First-principles data

At the LDA level, a 2D sheet of Te2V (remark: doubtful) shows a density of electronic states g(E) within roughly 0.2 eV on either side of the Fermi level of 0.853 states/eV per atom and a largest on-site spin moment of 0.064 μB.
According to PET-MAD-S 1.6 (machine-learned potential), a 2D sheet of SSeSn (+6% biaxial strain in its plane) has a strain energy per atom of 73.24 meV per atom and an average in-plane stress (tensile positive) of 4.210 N/m.